Compound, Space group, Case, Functional, Remark, Result
amorphous Si3N4 with 4.3 NH2 and 4.3 NH per nm², -, "reaction Ru(dmbd)(CO)3 → RuC9H10O3(NH2)* (in which the surface's Si-N bond parts, with what it took from the surface in brackets; Ru(dmbd)(CO)3 = tricarbonyl(2,3-dimethylbutadiene)ruthenium) at a full inhibitor layer of acetylacetone (enol) (bound by Hacac + NH2* → C5H7O2* + NH3; 3.4 per nm²), less one molecule per cell,, 1.16 nm² cell", r2SCAN+rVV10, one patch of a glass that a learned potential made; the slab has a lower form, Bader charge of the reacting Si atom at the transition state 3.07 e; Bader charge of the reacting N atom at the transition state -1.37 e; Bader charge of the reacting C atom at the transition state 1.04 e; Bader charge of the reacting O atom at the transition state -1.41 e
"loss of one I atom from adsorbed SiClI3 to the surface, forming SiClI2* and I*, on Si-terminated TiSi2 (C54) (111)", -, -, RPBE//rev-vdW-DF2, "the reactant is unbound in this method, so this means little", activation barrier from the adsorbed reactant 0.31 eV
adsorbate-free Ru(0001), -, "O atom (in C5H7O2; bonded to C, and to Ru of the surface; O-C 1.31 Å, O-surface Ru 2.03 Å) of the adsorbed product of the step Cu(acac)2 → Cu(acac)* + acac*, coverage = 0.99/nm2", RPBE ΔSCF on r2SCAN+rVV10 geometries, "its lab check passed, but had no case like this; the product may have lower forms", "core-level O 1s binding energy (from the Fermi level, calibrated to one measured line) 530.54 eV"
AlEt3 adsorbed on bare Mo(110), -, "coverage 0.89 per nm², reacted: split into AlC4H10 (on Mo) and C2H5 (on Mo), 1 Al-C bond opened", vdW-DF2, "the same calculation in r2SCAN+rVV10 missed its lab check; counts from the monomer, though the vapour can be largely dimers; other products may be lower", reactive adsorption energy from the gas (negative if exothermic) -1.23 eV
unsupported 6-cation-layer (010) slab cleaved from ferroelectric o-HfO2 (Pca21), -, "polar direction c, strained +1.5% along both in-plane directions, no surface passivation", HSE06 on r2SCAN+rVV10 geometries, not checked against measurements; it may have no barrier to the lower form; only metastable; the k-mesh can miss a band edge, ionisation energy (mean of both faces) 8.15 eV; electron affinity (mean of both faces) 2.86 eV; computed band gap (counting any surface states) 5.3 eV
activated complex for oxygen diffusion into the silicon-terminated (110) face of Mo3Si, -, "the most weakly bound atom of an adsorbed layer of 4.4 O atoms/nm² (3 per cell), with the others left on the surface, between its most stable site up to 2.15 Å deep and that 2.15 to 4.3 Å deep", rev-vdW-DF2, -, "largest displacement of a host atom (in the cell, from all its O atoms together) 0.47 Å; strain energy of the host lattice (in the cell, from all its O atoms together) 1.79 eV"
InGaZnO4, P2/m, "Al on Ga's site next to N on O's site, with its cations ordered, in its lowest form at each charge", DD-r2SCAN, not checked against measurements, "relaxation volume (charge +2, Fermi level at the valence band top) 9.5 Å³; relaxation volume (charge +2, Fermi level at the conduction band bottom) 16.9 Å³"
a-In–Ga–Zn–O with cation ratio In:Ga:Zn = 1:3:2, -, "O atom (bonded to 1 In and 2 Ga; 3.44 Å from the defect) at interstitial H (charge +1; as a hydroxyl; nearest metals Ga at 2.5 Å, Zn at 2.7 Å, In at 2.8 Å, Ga at 3.4 Å and Ga at 3.4 Å)", HSE06 on r2SCAN geometries, such values missed their lab check; a learned potential made the glass, quadrupole coupling C_Q of ¹⁷O 2.83 MHz